DFT results

PdAgSn4 in P4/mmm by hybrid DFT (HSE06) => formation energy -0.17 eV/atom